Calculated properties

At the HSE06 on r2SCAN geometries level, a Zn atom (bonded to 4 O; to 5 O without the defect; 2.40 Å from the defect) at an O vacancy (charge +2; the missing O was bonded to 2 In and 2 Zn; nearest metals Zn at 2.3 Å, Zn at 2.4 Å, In at 2.4 Å, In at 2.7 Å and Zn at 2.9 Å) in amorphous In-Zn oxide (In:Zn = 1:5) (remark: such values missed their lab check; a learned potential made the glass) shows a ⁶⁷Zn quadrupolar coupling constant C_Q of 18.6 MHz.
At the r2SCAN-D4/SMD//B3LYP-D4 level, the aqueous cleavage of the Si-O bond of Si(CH3)3-OSi(OH)3 (a cluster model of a silylated oxide or low-k film) by H3PO4 with H3O⁺ (3 further explicit waters, etchant at 1 mol/L, its parts already together, direct path with no adduct) (remark: this method missed its lab check) shows a decadic logarithm of the Eyring–Polanyi rate per bond in s⁻¹ at 25 °C with the pre-formed etchant complex at 1 mol dm⁻³ of -6.3.
According to r2SCAN, a complex of the fluorine interstitial and a silicon vacancy in 4H-silicon carbide in No. 186 (minimum-energy configuration at every charge state) (remark: the spin is unsure; not checked against measurements) has a lowest diagonal component of the elastic dipole tensor in its principal axes, for charge state -1 and a Fermi level at the valence band edge (positive if it swells the crystal) of 7.2 eV, an intermediate principal value of the elastic dipole tensor (positive = expansive) for charge state -1, Fermi level at the VBM of 9.6 eV and a P1 in the -1 charge state for EF = Ev (elastic dipole principal values ordered P1 ≥ P2 ≥ P3, positive for dilatation of the crystal) of 13.3 eV.
At the PBEsol level, randomly placed Rh atoms on Ir sites in Ir in Fm-3m (25.0 per 100 lattice sites) shows a root-mean-square displacement of atoms from their ideal lattice positions of 0.01 angstrom and a largest principal lattice strain in any cell vs. the perfect crystal at the same volume (±2 points) of 0.0 %.
According to PBEsol, a single Fe adatom at an A step (with a square microfacet) of Pt(111) (remark: the same calculation in r2SCAN+rVV10 missed its lab check on metal adatoms) has an adatom adsorption energy at the lower step edge, referenced to the isolated atom (negative if bound) of -5.918 eV.
At the LAK on r2SCAN geometries level, an O atom (neighbours Zn at 1.92 Å (which has 4 O), In at 2.05 Å (5 O), In at 2.12 Å (5 O); 2.5 Å from the defect) at an O vacancy (charge +2; the missing O was bonded to 3 In and 1 Zn; nearest metals In at 2.3 Å, In at 2.5 Å, In at 2.6 Å, In at 2.8 Å and Zn at 2.9 Å) in amorphous indium zinc oxide with an atomic In:Zn ratio of 2:1 (remark: such values missed their lab check; a learned potential made the glass; includes a lasting rearrangement of the glass) shows a C_Q (e²qQ/h) of ¹⁷O of 4.27 MHz and a quadrupole asymmetry parameter η of 0.45.
At the r2SCAN+rVV10//rev-vdW-DF2 level, the reaction Rh(Me-amd)(CO)2* → Rh(CO)2* + Me-amd* on Rh(111) precovered with 11.4 Al per nm² (1.57 nm² cell, Me-amd: N,N'-dimethylacetamidinate) (remark: the same calculation in rev-vdW-DF2 missed its lab check on clean surfaces' barriers; the surface itself rearranges; the layer rearranges into a higher form than its reference, and a lower one may exist; an adsorbed state may be short-lived; it may split as it lands; the layer has a lower arrangement that the search missed; the search may have missed a lower arrangement of the layer; no saddle, as the path falls straight to the products; the slab's lower magnetic state isn't used; the top lies below the separated reactants or products) shows a maximum energy along the proposed reaction path, relative to the adsorbed reactant of -0.07 eV.
According to HSE06, a complex of a titanium substitutional on hafnium and a strontium substitutional on hafnium in ordered Hf0.5Zr0.5O2 in No. 7 (polar orthorhombic phase, Hf and Zr in alternate (001) planes, charge -1, spin 1/2, about C1 symmetry, nucleus: Sr with 8 O at 2.33 to 3.02 Å, part of the defect, 2.33 Å from the atom with the most spin) (remark: this charge is never the stable one; the isotropic part lacks core polarization) has a ⁸⁷Sr A-tensor principal component with the smallest absolute value of -12.6 MHz, an intermediate-magnitude principal value of the ⁸⁷Sr hyperfine tensor of -12.7 MHz and a ⁸⁷Sr principal hyperfine coupling constant of largest magnitude of -32.9 MHz.
At the r2SCAN+rVV10 level, a free-standing HfO2 slab (parent phase: monoclinic P21/c, orientation: (001), cation layers: 6) (2×1 cell, bare, 1 Ba on Hf sites and 1 O vacancy per 53 Å² cell, dopants in the outermost cation layer) (remark: not checked against measurements; includes a lasting rearrangement of the host) shows an average ECN of Ba of 4.0, an average length of the bonds formed by barium of 2.587 angstrom, an average Bader charge of Ba of 1.60 e, a shortest Ba–vacancy distance d(Ba–V_O) of 2.50 angstrom and an average change in host bond vectors far from the dopant sites of 0.02 angstrom.
At the r2SCAN with half a core hole level, the O atom (of those within 4 Å) whose 1s level changes most at an O vacancy (charge 0) in amorphous InGaZnO4 of low density (5.53 g/cm³) (remark: such values missed their lab check; a learned potential made the glass; some sites may ionize in a larger cell; some sites include a lasting rearrangement of the glass) shows a mean O K-edge XAS centroid shift over 32 sites, relative to the same atom in the defect-free structure of -0.06 eV, a lowest value over 32 sites of the oxygen K-edge X-ray absorption centroid shift, referenced to the same atom without the defect of -0.44 eV, an O K-edge absorption centroid shift relative to the same atom without the defect, maximum over 32 sites of 0.33 eV, a SD (1σ) of the shift in O K-edge XANES centroid energy over 32 sites of 0.20 eV, a site-averaged oxygen K-edge X-ray absorption centroid shift (5 sites bonded to 2 gallium and 1 zinc atoms, each referenced to the same atom without the defect) of 0.07 eV and a site-averaged oxygen K-edge X-ray absorption centroid shift (5 sites bonded to 2 indium and 1 gallium atoms, each referenced to the same atom without the defect) of -0.05 eV.
At the r2SCAN ΔSCF on r2SCAN+rVV10 geometries level, a Si atom (in C3H9Si; bonded to 3 C, and to O of the surface) of reacted SiMe3F (split into C3H9Si (on O) and F (on Hf)) on hydroxylated (-111) surface of monoclinic HfO2 with 2.3 terminal and 2.3 bridging OH groups per nm² (at a coverage of 0.76/nm²) (remark: its lab check passed, but had no case like this; other products may be lower) shows an EB(Si 2p3/2) (adsorbate-free surface E_vac = 0, calibrated to one experimental line) of 106.46 eV.
According to rev-vdW-DF2, Me-amd* → CH3NC(CH3)NCH2* + H* on Al/Ru-terminated RuAl(110) (Me-amd: N,N'-dimethylacetamidinate) has a C-H bond length in the transition state (breaking bond) of 1.50 angstrom, a rigid-slab imaginary frequency at the first-order saddle point, given as a positive number of 842 1/cm, a net adsorbate charge at the transition state from Bader analysis of -0.88 e and a ΔZPE‡ (forward) of -0.15 eV.
According to r2SCAN-D4//rev-vdW-DF2, the sublimation Cr2(C11H19N2)4(s) → Cr2(C11H19N2)4(g) (C11H19N2 has SMILES CC(C)(C)c1cc(C(C)(C)C)[n-]n1) (molecular solid crystallizing in P2/c, primitive cell containing 4 formula units) (remark: the same calculation in rev-vdW-DF2 missed its lab check on differences between like compounds; the crystal's bond lengths may be wrong, to judge by measurements) has a ΔE_sub (static, no vibrations) of 168.6 kJ/mol, a molar enthalpy of sublimation at T = 298 K, taken as the electronic sublimation energy minus 2RT of 163.6 kJ/mol and a van der Waals (D4) contribution to the static-lattice sublimation energy of 127.6 kJ/mol.
According to HSE06, an oxygen vacancy (V_O) in the vicinity of the β-Ga2O3(-201)/amorphous SiO2 interface (6.1 Å into β-Ga2O3 from interface 1, site bonded to 4 Ga) (remark: one site in one model; a metastable level; this method missed its lab check; includes rebonding) has a vertical level above valence band of β-Ga2O3 (charge +1 to 0) of 4.50 eV, a Franck-Condon relaxation energy in charge state 0 after the vertical transition from +1 of 1.70 eV, a vertical level above valence band of β-Ga2O3 (charge 0 to +1) of 1.44 eV, a Franck-Condon relaxation energy in charge state +1 after the vertical transition from 0 of 1.37 eV and a mass-weighted distortion ΔQ (+1/0) of 10.5 amu^½ Å.
At the RPBE//r2SCAN+rVV10 level, the reaction O-H* + Hf(NMe2)4 → O-Hf(NMe2)3* + HNMe2 (first ligand exchange) on hydroxylated wz-ZnO(10-10) surface bearing 3.0 terminal and 3.0 bridging OH plus 3.0 H2O per nm² (surface cell area 1.34 nm²) (remark: not checked against measurements; includes a rearrangement after desorption) shows a desorption energy of the gaseous product of -0.96 eV.
According to HSE06 on r2SCAN geometries, an O atom (of a hydroxyl; neighbours Zn at 1.99 Å (which has 5 O), Zn at 2.05 Å (4 O); H at 0.969 Å; 0.97 Å from the defect) at interstitial H (charge -1; as a hydroxyl; nearest metals Zn at 2.3 Å, Zn at 2.4 Å, Zn at 2.5 Å, In at 2.5 Å and Zn at 2.8 Å) in In-Ga-Zn oxide (amorphous, 5:1:6 metal atomic ratio) (remark: such values missed their lab check; a learned potential made the glass; it may ionize in a larger cell; metals trap two of the electrons, and in HSE06 such forms are almost never as stable as charge +1) has a C_Q (e²qQ/h) of ¹⁷O of -6.38 MHz and a quadrupole asymmetry parameter η of 0.65.
According to G0W0@ωB97X-D3(BJ)//ωB97X-D3(BJ), gaseous ZnCl2(SMe2) (name: dichloro(dimethyl sulfide)zinc) (remark: not checked against measurements) has an ionization energy of occupied level 2, counted from the highest, degenerate levels grouped of 10.8 eV, an ionization energy of occupied level 3, counted from the highest, degenerate levels grouped of 11.3 eV, an ionization energy of occupied level 4, counted from the highest, degenerate levels grouped of 11.8 eV, an ionization energy of occupied level 5, counted from the highest, degenerate levels grouped of 12.5 eV, an ionization energy of occupied level 6, counted from the highest, degenerate levels grouped of 13.5 eV and an ionization energy of occupied level 7, counted from the highest, degenerate levels grouped of 14.1 eV.
At the r2SCAN on r2SCAN+rVV10 geometries level, a Sb atom (in BrHOSb; bonded to O and Br, and to O of the surface) of the adsorbed product of the step O-SbBr2* + H2O → O-SbBr(OH)* + HBr (earlier: SbBr3 binds at O-H and loses Br as HBr) on α-cristobalite SiO2(101) surface with 4.9 single silanol groups per nm² (at a coverage of 0.61/nm²) (remark: the product may have lower forms) shows a Bader atomic charge q(Sb) in the electronic ground state of 1.81 e.
At the r2SCAN+rVV10 level, polar o-Hf0.5Zr0.5O2 co-doped on the cation sublattice with Al (12.5%) and Mo (6.25%) (zero pressure, one Hf13Zr13Al4Mo2O64 SQS) shows an average effective coordination number of Al of 5.0, an average first-shell bond length of Al of 1.921 angstrom, an average effective coordination number of Hf of 6.3, an average first-shell bond length of Hf of 2.110 angstrom, an average effective coordination number of Zr of 6.4 and an average first-shell bond length of Zr of 2.130 angstrom.
According to binary-encounter-Bethe (BEB) theory on G0W0 levels//ωB97X-D3(BJ), gaseous Ti(NH2) (name: amidotitanium) (remark: not checked against measurements) has a total electron ionization (EI) cross-section maximum of 8.58 Å² and a position of the maximum in the electron ionisation cross-section of 64 eV.
According to ωB97M-V/C-PCM//B3LYP-D4, Si–Ge bond cleavage in SiF3-Ge(GeH3)3 (a cluster model of SiGe) by HF in aqueous solution (with 3 extra explicit water molecules and 1 M etchant, via an associative route) (remark: this method missed its lab check) has a Gibbs free energy of association of the separated reactants into the reactant complex at 25 °C of 37.4 kJ/mol, a ΔG(INT1, adduct) at 25 °C relative to separated reactants of 27.2 kJ/mol, a Gibbs free energy of TS2 (Si–Ge bond cleavage) relative to the separated reactants at 25 °C of 81.1 kJ/mol, a Gibbs free energy of the second intermediate (bond cleaved, new group on the central atom) relative to the separated reactants at 25 °C of 66.0 kJ/mol, a G_rel of TS3 (Si–O formation + H transfer, 25 °C, zero at isolated reactants) of 71.3 kJ/mol and a relative free energy of the product complex (PC) at 25 °C, with the sum of the isolated reactants set to zero of -48.7 kJ/mol.
At the r2SCAN+rVV10 level, charge-compensated Al/Y co-doped polar orthorhombic HfO2 (Pca2_1) with Al on 3.12% and Y on 3.12% of cation sites and vacancies on 1.56% of O sites (zero stress, single Hf30AlYO63 SQS, homogeneous polarization switching via Pbcm, O ions crossing the cation planes) shows an average displacement of the anions with respect to the cations of 0.734 angstrom and an effective anion charge averaged over the switching path of -2.02 e.
At the HSE06 level, a complex of substitutional sulfur and substitutional platinum in diamond cubic silicon in No. 227 (charge 0, spin 1, about C3v symmetry, nucleus: S with 3 Si at 2.32 Å and 1 Pt at 2.42 Å, part of the defect, 2.42 Å from the atom with the most spin) (remark: the ground state is unsure; sensitive to the k-mesh; rough, as it's sensitive to the k-mesh; the isotropic part lacks core polarization) shows a ³³S hfcc a_iso of -5.38 MHz and a dipolar part T of the ³³S hyperfine tensor (A∥ = A_iso + 2T) of -0.69 MHz.
At the LC-ωPBE-D3(BJ)/SMD//B3LYP-D4 level, the aqueous oxidation of the Ge-Si bond of GeH(OH)2-SiH3 (a cluster model of SiGe) by H2O2 with HF (3 further explicit waters, etchant at 1 mol/L, its parts already together, multistep oxidation) (remark: this method missed its lab check; the change with temperature is unreliable; B3LYP-D4 and ωB97M-V disagree, so the saddle may be misplaced; ωB97M-V's barriers for Ge and SiGe are far above those from measured etch rates) shows a decadic logarithm of the Eyring–Polanyi rate per bond in s⁻¹ at 80 °C with the pre-formed etchant complex at 1 mol dm⁻³ of -5.5.
At the HSE06 on r2SCAN+rVV10 geometries level, rock salt ZnO with S on 2.08% of the anion sites (Zn48O47S cell at its equilibrium lattice parameters) (remark: not checked against measurements) shows a valence band offset relative to the wurtzite phase (anion-aligned) of 0.13 eV and a CBM relative to wurtzite CBM (aligned at the anions) of 0.23 eV.
At the LC-ωPBE-D3(BJ)/SMD//B3LYP-D4 level, Ge-N scission by OH⁻ at an oxidized Ge nitride surface (aqueous, cluster model GeF3-NH2) (with 3 extra explicit water molecules and 1 M etchant, via an associative route) (remark: this method missed its lab check) shows a Gibbs free energy of association of the separated reactants into the reactant complex at 25 °C of 42.3 kJ/mol, a ΔG_TS1 referenced to the separate reactants (Ge–O bond making and H transfer, T = 25 °C) of 42.4 kJ/mol, a ΔG(INT1, adduct) at 25 °C relative to separated reactants of -89.9 kJ/mol, a relative Gibbs energy of the adduct INT2 (25 °C, separated reactants as zero) of -59.5 kJ/mol, a ΔG(TS3, 2 H transfers) vs. separated reactants at 25 °C of -60.6 kJ/mol and a relative Gibbs energy of intermediate 3 (adduct, 25 °C, separated reactants = 0) of -130.7 kJ/mol.
According to r2SCAN+rVV10, rock salt GaN with Li on 16.7% of the cation sites and Ta on 16.7% of the cation sites (stress-free, one quasi-random Ga32Li8Ta8N48 cell) (remark: the same calculation in HSE06 missed its lab check) has a calculated E_gap (counting any defect levels) of 1.9 eV.
According to r2SCAN molecular dynamics, the recoil ejection of Br from the surface of surface obtained by adding 3.6 Br atoms per nm² to bare Al(111) (outermost Br atom with 1 Br-Al bond to the surface, recoil along the outward surface normal, 0.83 nm² cell, 0 K) (remark: this method missed its lab check on differences between elements' cohesive energies) has an ejection threshold energy, Br leaving as BrAl of 3.48 eV.
At the RPBE//rev-vdW-DF2 level, the elementary step CH3OH* → CH2OH* + H* on CH2CHCHCH2-covered Ru(0001) with 2.0 preadsorbed CH2CHCHCH2 per nm² (1.02 nm² surface supercell) (remark: the reactant is unbound in this method, so this means little) shows a forward barrier Ea,fwd, referenced to the adsorbed reactant of 0.90 eV.
At the rev-vdW-DF2 level, the reaction Co(tmeda)Cl* → CoCl* + tmeda* on Co/Si-terminated CoSi2(110) (tmeda: tetramethylethylenediamine) (remark: this method puts whole depositions too far uphill) shows a ΔE_rxn (species adsorbed separately) of -0.68 eV.
According to ωB97M-V/SMD//B3LYP-D4 with no outer waters, the [Fe(C2H8N2)2(H2O)2]2+ cation in aqueous media (octahedral, quintet, ligand bound by 4 amine N; ligand, in any protonation state: ethylenediamine) has a lowest Fe–N_amine Wiberg bond index of 0.18, a maximal Wiberg bond index from Fe to a ligand amine N atom of 0.20, a minimum Fe–water Wiberg bond order of 0.13 and a largest Wiberg index between iron and any aqua ligand of 0.14.
According to RPBE on rescaled r2SCAN geometries, one carbon atom introduced into the amorphous MoN structure (mean over sampled cells, zero-point vibrations neglected) (remark: not checked against measurements; the glass itself settled at a saddle, which makes this unsure; leaves out a cell with no converged saddle; for H in metallic glasses such barriers are mostly above the measured ones; a learned potential made the glass) has an apparent activation energy of permeation per atom, diamond reference of 3.03 eV.